Calculated properties

When Ag (Fm-3m) is measured, the resistivity is 1.6 μΩ cm (fcc, 293 K). PBEsol gives silver (Ag) a phonon-limited resistivity at 300 K of 1.6 μΩ cm.